Simulation summary

T2-MgAl₂C₂; diffusion Monte Carlo on cohesion (with LDA's fixed nodes); DMC cohesive energy: 4.93 eV/atom
Ni₂InSbO₆ (R3); r2SCAN+U; volume: 11.1 Å3/atom